Q: What does DFT (r2SCAN) give for Li₄AgAu₃O₄ (lithium silver gold oxide) (C2/m, #12)?
A: The direction-averaged hole mass m_h (harmonic mean) is 0.441 mₑ, the Hill-averaged shear modulus G_H is 21.34 GPa, the isotropic Young's modulus in the Voigt–Reuss–Hill (VRH) scheme is 58.43 GPa, the Poisson's ratio from the Hill-averaged bulk and shear moduli is 0.369 and the speed of sound (longitudinal, polycrystalline) is 3.427 km/s.

Q: What does DFT (r2SCAN) give for CaMg₂NP (P4/mmm, #123)?
A: The direction-averaged hole mass m_h (harmonic mean) is 0.203 mₑ.

Q: What does DFT (PBEsol) give for Rb₂NaLiTe₂ (rubidium sodium lithium telluride) (P4̄m2, #115) (remark: doubtful)?
A: The direction-averaged hole mass m_h (harmonic mean) is 0.861 mₑ.

Q: What does DFT (r2SCAN) give for Rb₂TaNbO₆ (rubidium tantalum niobium oxide) (Amm2, #38) (remark: doubtful)?
A: The direction-averaged hole mass m_h (harmonic mean) is 1.487 mₑ.

Task: estimate the rev-vdW-DF2 result for RbNa₂BN₂ (I4/mmm, #139) (remark: doubtful).
Answer: direction-averaged hole mass m_h (harmonic mean) 2.276 mₑ

Task: estimate the r²SCAN-L result for MgTl₂Se₄ (magnesium thallium selenide) (P4̄2m, #111).
Answer: direction-averaged hole mass m_h (harmonic mean) 0.222 mₑ

Q: What does DFT (LDA) give for YAl₂GaN₄ (yttrium aluminum gallium nitride) (Pm, #6)?
A: The direction-averaged hole mass m_h (harmonic mean) is 2.247 mₑ.

Task: estimate the AM05 result for LaAlWO₆ (lanthanum aluminum tungsten oxide) (P312, #149) (remark: doubtful).
Answer: direction-averaged hole mass m_h (harmonic mean) 1.586 mₑ